Mg3Cd5Si4 (space group #215) was studied in DFT-HSE06 (remark: doubtful: it includes the strain energy of another functional's geometry), where its alloy formation enthalpy from the Fm-3m parent compounds Mg2Si and Cd2Si equals -20.41 meV/atom.